First-principles data

With RPBE//rev-vdW-DF2, we obtain for the reaction Ir(hfac)(CO)2* → Ir(CO)2* + hfac* on Ir(111) precovered with 5.6 CO per nm² (1.61 nm² cell, hfac: hexafluoroacetylacetonate) (remark: DFT didn't follow the whole path; the clean surface's value is doubtful) a transition-state energy relative to that on the clean surface, both referenced to the gas phase of 2.30 eV.